Simulation summary

With r²SCAN, we obtain for Ac2BiO2 (I4/mmm) a density of 8.84 g/cm³, an energy above competing phases of -106 meV/atom, a cohesive energy of 5.89 eV/atom and a states at Fermi level of 0.17 per eV per atom.